Calculated properties

formula; space group; case; theory; remark; result
rhombohedral CaMgAu₂(112̄0) surface; R3̄m, rhombohedral; slab thickness = 7.0 Å; r2SCAN+SOC; doubtful: it includes the strain energy of another functional's geometry; surface energy γ 0.89 J m-2
BaMg4GeSi2; P4/mmm; neutral Mg-on-Si antisite, 32-atom cell; HISS; -; density of states N(E) averaged over approximately EF ± 0.4 eV 0.145 states/eV per atom
Sb3AsS6; Pmc21; -; rev-vdW-DF2; -; calculated energy band gap 0.85 eV
YbPdBi; F-43m; neutral Pd interstitial, 24-atom cell, from the pure elements; hybrid DFT (HSE06); doubtful: it includes the strain energy of another functional's geometry; E_f -0.61 eV
ordered SnS₁.₅Te₀.₅; -; V_{Te}⁰ defect in a sheet, 36-atom host supercell, chemical potentials taken from the elemental phases; DFT (r2SCAN); -; E_f 1.46 eV
Pb5Se4Te; I4/mmm; (110) surface, 12.4 Å film; WC; doubtful: it includes the strain energy of another functional's geometry; surface energy γ 0.16 J m-2
orthorhombic PtSi; Pnma; Be substituting for Pt, 1 in 16; rev-vdW-DF2; doubtful: it includes the strain energy of another functional's geometry; ΔE_sub 1.95 eV
TaMn; Pm-3m; -; optB88-vdW; -; "density of states N(E) averaged over approximately EF ± 0.2 eV 0.266 states/eV per atom; mean Fermi velocity ⟨vF⟩ 6.751 10⁵ m/s"
monoclinic PdNi₇GeSi₇; Pm, monoclinic; V_{Si}⁰ defect (site 4 of 7), 32-atom host supercell, chemical potentials taken from the elemental phases; PET-MAD-S 1.6 (machine-learned potential); -; E_f 1.48 eV
Ag3PSe4; P-43n; Mo substituting for P, 1 in 4; DFT (r2SCAN); -; "unit-cell parameter a 7.274 Å; mean dopant–neighbour distance over the 4 closest atoms 2.373 Å; change in cell volume per atom 0.651 %"
Ba2Sr3Au2O8; Fmm2; -; hybrid DFT (HSE06); -; volume 16.1 A^3/atom
tetragonal CrIrPt₂; P4/mmm, tetragonal; V_{Ir}⁰ defect, periodic cell with 32 atoms; DFT (PBEsol); -; "average nearest-neighbor outward relaxation at the defect site -0.022 Å; maximum host-atom displacement 0.048 Å"